With HSE06, we obtain for Mo on Al's site in wurtzite AlN [P63mc] (charge -1, spin 2, about C1 symmetry, nucleus: Al with 4 N at 1.86 to 1.91 Å, 3.13 Å from the atom with the most spin) (remark: the isotropic part lacks core polarization) an isotropic ²⁷Al hyperfine coupling a of 5.78 MHz and an axial ²⁷Al hyperfine coupling b (A∥ = a + 2b) of 0.45 MHz.